First-principles data

Task: estimate the rev-vdW-DF2 result for CH3CO* → CH3C* + O* on Ir(100) (remark: not checked against measurements).
Answer: reaction energy E_rxn, non-interacting separate adsorbates -0.10 eV

Q: What does r2SCAN meta-GGA give for Mg on In's site next to Mo on In's site in bixbyite In2O3 (space group Ia-3) (charge +2, on the In site with 6 O at 2.18 Å and the In site with 6 O at 2.13 to 2.23 Å, atom: Mg with 6 O at 2.03 to 2.51 Å, part of the defect)?
A: The ground-state Bader charge of Mg is 1.70 e.

Task: estimate the r2SCAN with semicore states result for an O atom (bonded to 2 In and 2 Zn at 2.01 to 2.23 Å) in amorphous oxide with a metal composition of In:Ga:Zn = 5:1:3 (defect-free, quenched sample 5) (remark: such values missed their lab check; a learned potential made the glass).
Answer: ¹⁷O NMR quadrupolar coupling parameter C_Q 2.91 MHz

Task: estimate the r2SCAN+rVV10 result for the reaction As(CH3)3(g) → As(CH3)2* + CH3* (dissociative adsorption; As(CH3)2 goes to the P atom and CH3 to the In atom) at the two atoms of one dimer (bare In and bare P) on clean InP(001) (2×4) surface reconstructed with mixed dimers (2.77 nm² cell).
Answer: TS bond length of the new As-P bond 2.71 Å, TS bond length of the new C-In bond 2.78 Å, saddle-point distance R(As···C) of the bond broken in the reaction 2.27 Å and lower bound on the magnitude of the TS imaginary frequency 211 cm⁻¹

Task: estimate the rev-vdW-DF2//r2SCAN+rVV10 result for HCl-covered rutile GeO2(110) (0.9 HCl/nm², initially bare) (1.07 nm² cell) (remark: sensitive to the slab's thickness).
Answer: ΔV_vac relative to the unmodified surface, referenced to the bulk-like potential in the slab interior -0.12 eV

Q: What does PBEsol on r2SCAN geometries give for vacancy-mediated calcium diffusion in NiAl (space group #221) (starting from Ca on Ni's site and a vacancy of Ni, whose lowest pair has Ca moved to Al's site) (remark: the same calculation in r2SCAN missed its lab check; may not be converged with the cell's size; an upper bound)?
A: The activation energy of diffusion at a fixed vacancy concentration is 2.53 eV.

Q: What does PBEsol on r2SCAN geometries give for B_Mo in a-MoN (mean over sites) (remark: not checked against measurements; a learned potential made the glass; only 1 site gave a value; sites were chosen for an easy hop of the host's atom)?
A: The E_b(solute–V_Mo), neighbouring pair, positive for attraction is 0.72 eV.

Task: estimate the rev-vdW-DF2 result for dissociation of adsorbed HCl into adsorbed Cl and H on Si-terminated NbSi2(10-12) precovered with 5.2 Cl per nm² (1.53 nm² cell) (remark: this method missed its lab check on clean surfaces' barriers; the clean surface's value is doubtful).
Answer: difference in gas-referenced transition-state energy between the covered and clean surfaces (covered − clean) 0.15 eV

Task: estimate the B3LYP-D4/C-PCM with no outer waters result for [Y(C2H5O7P2)(H2O)6](aq) (square antiprismatic, singlet, ligand bound by 2 phosphoryl O, protonated at alcohol O and phosphoryl O; ligand, in any protonation state: 1-hydroxyethane-1,1-diphosphonate).
Answer: r_min(Y–O_phosphoryl) 2.254 Å, d_max(Y–O_phosphoryl) 2.307 Å, shortest Y–OH2 bond length 2.401 Å and longest Y–O(aqua) distance 2.460 Å

Q: What does DFT (PBEsol) give for the band of the Hf-O stretch of O bonded to B and Hf (one mode per cell) at the reacting site after the step B-O-H* + HfCl4 → B-O-HfCl3* + HCl (earlier: BCl3 binds at O-H and loses Cl as HCl, then H2O replaces the grafted group's Cl with OH, releasing HCl (twice)) on (101) surface of α-cristobalite SiO2 with 4.9 Q³ silanols/nm² (1.6 nm² cell) (remark: such values missed their lab check in r2SCAN+rVV10; the product may have lower forms; less sure, as it couples to atoms that were held)?
A: The harmonic wavenumber is 608 cm⁻¹.

Task: estimate the HSE06 hybrid DFT result for Y on Al's site next to Y on Al's site in wurtzite AlN (space group P63mc) (charge -1, spin 1/2, about Cs symmetry, nucleus: Al with 4 N at 1.79 to 1.92 Å, 3.28 Å from the atom with the most spin) (remark: the sign means little, as η is near 1).
Answer: ²⁷Al C_Q 4.68 MHz and asymmetry of the EFG tensor 0.90

Q: What does r2SCAN meta-GGA give for the point defect Ga_{P} in zinc blende GaP (net spin 1 μB at charge -1 and 0 μB at charge -2) (remark: such values missed their lab check)?
A: The ΔE_rel at q = -1, initial geometry q = -2 is 0.21 eV, the electron–phonon coupling strength (Huang–Rhys factor) in charge state -1, from the geometry of charge state -2 is 10, the effective vibrational quantum ħΩ at charge -1 along the generalized coordinate Q between charge states -1 and -2 is 19 meV, the ΔE_rel at q = -2, initial geometry q = -1 is 0.25 eV, the electron–phonon coupling strength (Huang–Rhys factor) in charge state -2, from the geometry of charge state -1 is 11 and the effective vibrational quantum ħΩ at charge -2 along the generalized coordinate Q between charge states -1 and -2 is 22 meV.

Q: What does rev-vdW-DF2 give for the reaction Si3H8* → SiH3SiH2SiH2* + H* on Si-terminated tetragonal WSi2(112) precovered with 9.6 CO per nm² (1.24 nm² cell) (remark: this method missed its lab check on clean surfaces' barriers; the surface itself rearranges; the layer rearranges into a lower form than its reference; the layer has a lower arrangement that the search missed; counts from the reactant's rearranged layer; the top may be too high, as its layer is in a higher form than the reactant's; the search may have missed a lower arrangement of the layer; may include a further rebuilding of the surface; the layer is metastable; only an estimate, as no saddle converged; the top lies below the separated reactants or products)?
A: The E_a from the adsorbed reactant is 1.09 eV.

Task: estimate the PBE0-D3(BJ)/SMD//B3LYP-D4 result for Ti–N bond breaking by HF2⁻(aq) in the TiF3-NHTi(OH)3 cluster model of an oxidized Ti nitride surface (3 further explicit waters, etchant at 1 mol/L, an alternative to the lowest path found, a path on which the metal first binds the new group) (remark: this method missed its lab check; rough, as a constrained structure stands in for a saddle; the metal has fewer neighbors than in many solids, so may react far more easily than its film; the metal may hold too few waters; ωB97M-V's barriers on metals are below measured ones; forms with a further bridge, which can be much lower, were left out).
Answer: ΔG‡ at 25 °C (maximum rise in G from the reactants or any prior minimum) 55.7 kJ/mol

Q: What does harmonic transition-state theory on RPBE//rev-vdW-DF2 give for adsorbed MoCl5 reacting with adsorbed Si to give adsorbed MoCl4 plus adsorbed SiCl on the Si-terminated (110) surface of Mo3Si precovered with 8.9 Si per nm² (1.35 nm² cell) (remark: it may split as it lands; may be too fast, as any rise to the separated fragments isn't counted)?
A: The log10(k_f/s⁻¹) at 200 °C, per site at unit coverages is 5.0, the log10(k_f/s⁻¹) at 300 °C, per site at unit coverages is 6.4 and the log10(k_f/s⁻¹) at 400 °C, per site at unit coverages is 7.4.

Task: estimate the r2SCAN+rVV10 result for an unsupported 8-cation-layer Hf0.5Zr0.5O2 (100) slab cleaved from the tetragonal P42/nmc phase (indexed on a 3.6 × 3.6 × 5.2 Å cell, Hf and Zr in alternate planes, with 3 × (O added as a peroxide) on each face per 37 Å² cell) (remark: not checked against measurements; it may have no barrier to the lower form; only metastable).
Answer: mean cation Bader charge Q_B in cation layer 7 from the higher-vacuum-level side 2.65 e and mean cation Bader charge Q_B in cation layer 8 from the higher-vacuum-level side 2.62 e

Task: estimate the r2SCAN-D4/SMD//B3LYP-D4 result for the aqueous cleavage of the Si-N bond of the silicon-rich nitride cluster model Si(SiH3)2(NH2)-NHSiH3 by HF2⁻ (3 further explicit waters, etchant at 1 mol/L, associative path) (remark: this method missed its lab check; probably overstates the barrier, as another protonated group would leave first; ωB97M-V's Si-N barriers are far below those from measured etch rates).
Answer: ΔG‡ at 25 °C (maximum rise in G from the reactants or any prior minimum) 54.5 kJ/mol and lg(k/s⁻¹) per bond from Eyring theory at 25 °C and c(etchant) = 1 mol/L 3.2

Q: What does DFT (PBEsol) give for an ordered alloy with gallium at a site fraction x = 1/16 on the copper sublattice of Cu (space group #225) (neutral Cu15Ga cell of symmetry Im-3m, in tension along [110], other stresses relaxed) (remark: not checked against measurements; earlier instabilities weren't tested)?
A: The ideal tensile strength (ITS, first local maximum in true stress) is 5.17 GPa, the engineering strain corresponding to the ideal tensile strength is 7.5 % and the change in ideal tensile strength relative to the pure host is -8.9 %.

Q: What does harmonic transition-state theory on RPBE//rev-vdW-DF2 give for the reaction SiH3CH3* → CH3* + SiH3* on Co/Si-terminated CoSi(100) precovered with 3.4 CH2CHCH2 per nm² (1.17 nm² cell) (remark: the layer rearranges into a higher form than its reference, and a lower one may exist)?
A: The common logarithm of the rate constant of the back reaction in s⁻¹ per site, at 300 °C and unit coverages is 4.6 and the log10 of the reactive sticking probability at 300 °C, assuming no blocking by the layer is -22.5.

Q: What does r2SCAN+rVV10 give for the reaction SnCl4(g) + H* → SnCl3* + HCl(g) (exchange with a surface group; the two bonds swap partners) at a surface Sn atom next to Ge on (2×1) phase of H-covered Ge(001) (2.56 nm² cell)?
A: The transition-state interatomic distance of the Sn–Sn bond made in the reaction is 3.13 Å, the transition-state interatomic distance of the Cl–H bond made in the reaction is 1.82 Å, the transition-state interatomic distance of the Sn–Cl bond broken in the reaction is 2.72 Å, the transition-state interatomic distance of the Sn–H bond broken in the reaction is 2.01 Å and the lower bound on ν_imag at the transition state is 839 cm⁻¹.

Q: What does HSE06 ΔSCF on HSE06+D3(BJ) geometries give for a Hf atom (bonded to 5 O at 1.97 to 2.25 Å and 1 F at 2.07 Å; bonded to the added F; 2.2 Å into the amorphous HfO2 from the interface) at an O vacancy with added F (charge +1; 1.0 Å into the amorphous HfO2 from the interface) in a stack of amorphous HfO2 on monolayer MoS2 (remark: atoms' shifts narrowly missed their lab check; one small model of the interface; the frozen core made Hf's shifts 21% too large in test molecules)?
A: The ΔBE (Hf 4f, same atom, with defect minus without) is 0.84 eV.

Task: estimate the r2SCAN+rVV10 result for one S atom on free-standing graphene bearing a 21.8° tilt boundary built from pentagons and heptagons (at the transition state for passing through) (remark: bonds of the sheet break open).
Answer: perpendicular distance to the sheet mid-plane 0.30 Å, Bader charge on S 0.67 e, atomic magnetic moment of S, integrated over the PAW sphere 0.00 Bohr magnetons, distance from the guest S to the nearest C atom in the sheet 1.76 Å, largest sheet-atom displacement 1.44 Å and energy cost of deforming the sheet 11.65 eV

Task: estimate the RPBE on r2SCAN geometries result for Ga migration by the interstitial mechanism in TiC (space group Fm-3m) (remark: not checked against measurements).
Answer: 3D migration barrier 3.10 eV, highest saddle-point energy along the Ga diffusion path relative to bulk Ga 8.97 eV, energy cost of the true interstitial over the most stable form, where it replaces a host atom on its site 1.28 eV and E_m for the direct interstitial mechanism, solute never residing on a host site 1.82 eV

Task: estimate the r2SCAN with semicore states result for an O atom (bonded to 2 In and 2 Zn at 1.93 to 2.20 Å) (the lower in coupling of 2 such) in amorphous In-Zn oxide (In:Zn = 1:1) (defect-free, quenched sample 7) (remark: such values missed their lab check; a learned potential made the glass).
Answer: ¹⁷O NMR quadrupolar coupling parameter C_Q 0.97 MHz